Calculated properties

DFT-r2SCAN predicts that a neutral O monovacancy (V_O) in C12A7:e- (space group I-43d, #220) (O-rich growth conditions, 16c site at fractional coordinates (0.07, 0.07, 0.07)) has a formation energy of 6.3 eV.
r2SCAN with HSE06 band edges gives a substitutional Cl impurity at the O site (Cl_O) in wolframite-type indium orthovanadate (4g site at (0.25, 0.12, 0.61)) (remark: further charges may be stable) a zero phonon line (hole capture at charge 0) of 2.54 eV, a relaxation energy (hole capture at charge 0) of 0.61 eV, a mean phonon energy (hole capture at charge 0) of 68 meV, a lower bound on the Huang Rhys factor (hole capture at charge 0) of 8.9, a classical barrier to nonradiative capture (hole capture at charge 0) of 1.54 eV and an emission peak if radiative (hole capture at charge 0) of 1.94 eV.